formula, space group, method, calculated bandgap [eV]
CAl4I6O, "R3m, #160", HSE06+D3(BJ), 2.3